DFT results

compound & method & remark & barrier height for holes going from the film to the substrate [eV] & barrier height for electrons going from the substrate to the film [eV] \\
\hline
Fd-3m Ag2MoO4(110) on Pnma CaSc2O4(001) & r²SCAN+rVV10 with HSE06 band edges & - & 0.0203 & -1.68 \\
orthorhombic tin monosulfide (100) deposited on rhombohedral RbTbSe$_2$ (10-11) & r²SCAN+rVV10 with HSE06 band edges & 4f levels left out & 0.963 & -0.347 \\